amorphous phase of In-Ga-Zn-O with 2:1:2 cation stoichiometry, Zn atom (bonded to 4 O; 2.66 Å from the defect) at an O vacancy (charge +2; the missing O was bonded to 1 In, 1 Ga and 1 Zn; nearest metals Zn at 2.7 Å, Zn at 2.7 Å, Ga at 2.8 Å, In at 3.1 Å and Ga at 3.6 Å) / HSE06 on r2SCAN geometries (remark: such values missed their lab check; a learned potential made the glass; includes a lasting rearrangement of the glass) / C_Q(⁶⁷Zn) 47.3 MHz
gas-phase ligand-exchange reaction AlH(CH$_3$)$_2$ + BBr$_3$ → AlH(CH$_3$)Br + BBr$_2$CH$_3$ / ωB97M-V//ωB97X-D3(BJ) / κ$_{Eckart}$ (highest TS, 100 °C) 1 / κ$_{Eckart}$ (highest TS, 200 °C) 1 / κ$_{Eckart}$ (highest TS, 300 °C) 1 / κ$_{Eckart}$ (highest TS, 400 °C) 1
monoclinic Ga$_2$O$_3$, point defect $\mathrm{Mo_{Ga}}$, gallium site having 6 oxygen neighbours, mean distance 2.00 Å, excess of spin-up over spin-down worth 2 μB at charge +1 and 3 μB at charge 0 / DD-r2SCAN (remark: such values missed their lab check) / ΔE$_{rel}$ at q = +1, initial geometry q = 0 1.04 eV / electron–phonon coupling strength (Huang–Rhys factor) in charge state +1, from the geometry of charge state 0 17 / effective phonon frequency ħΩ for charge state +1 in the +1/0 configuration coordinate diagram 56 meV / ΔE$_{rel}$ at q = 0, initial geometry q = +1 1.07 eV / electron–phonon coupling strength (Huang–Rhys factor) in charge state 0, from the geometry of charge state +1 18 / effective phonon frequency ħΩ for charge state 0 in the +1/0 configuration coordinate diagram 53 meV
bare NiSi (010) substrate (Pnma axes, b < a, c), surface Ni atom (bonded to 5 Si, and to C and Ni of the adsorbate; 0.3 Å above the adsorbate-free surface's top heavy atom) beside intact adsorbed Ni(CO)4, θ = 0.89 nm⁻² / RPBE ΔSCF on r2SCAN+rVV10 geometries (remark: its lab check passed, but had no case like this; the thin slab distorts; the surface is metastable, as it has a lower form; partly dissociated, with a bond stretched by over 18%; its calibration, in a metal, may not carry over; at best metastable, as a reacted form is lower) / Ni 2p3/2 BE (vs. E$_F$, one-point calibration to experiment) 853.36 eV